Simulation summary

With PBEsol, we obtain for niobium mononitride [P6_3mc, hexagonal] an average DOS within approximately ±0.2 eV of the Fermi level of 0.292 states/eV per atom and an average v_F of 3.277 10⁵ m/s. Calculations on Mn21Sc2C6 [Fm-3m, cubic] with PBE yield a maximum local spin moment of 1.870 μB. Calculations on Th3Al2 [P4/mbm] (+3% biaxial strain in the (001) plane) with PBEsol yield a frequency of the lowest Γ-point optical mode (negative values denote imaginary frequencies) of 30.82 1/cm. Calculations on Co3IrSi4 [R3, rhombohedral] (-1% [0001] uniaxial strain) with r2SCANh yield a computed band gap E_g of 0.00 eV. Calculations on TiMoSi4 [P2/c] with PBEsol yield a computed band gap E_g of 0.00 eV. With PBEsol, we obtain for PtFe2CrTi4 [R3m, rhombohedral] a computed band gap E_g of 0.00 eV. With PET-MAD-S 1.6 (machine-learned potential), we obtain for zircon (ZrSiO4) (-1.5% [110] uniaxial strain) a strain energy of 1.115 meV atom⁻¹ and a tension-positive uniaxial stress of -2.229 GPa. With PBE, we obtain for Ni2Al [P-3m1] an average DOS within approximately ±0.2 eV of the Fermi level of 0.529 states/eV per atom. With PBEsol, we obtain for ferrous oxide [Fm-3m, cubic] (under biaxial strain of +2.4% in the (111) plane) a net spin moment of 2.00 μ_B/atom. With PBE, we obtain for AgCuSn [I4/mmm] (-1% uniaxial strain along [110]) an average DOS within approximately ±0.2 eV of the Fermi level of 0.335 states/eV per atom, a strain energy of 0.469 meV atom⁻¹ and a tension-positive uniaxial stress of -0.680 GPa. Calculations on In2B3As5 [Fmm2, orthorhombic] (P = 0.5 GPa) with rev-vdW-DF2 yield an average DOS within approximately ±0.2 eV of the Fermi level of 0.367 states/eV per atom. Calculations on a sheet of Zn2NBr (+2% biaxial strain in its plane) with PBEsol+SOC yield an electron affinity (EA) of 3.95 eV.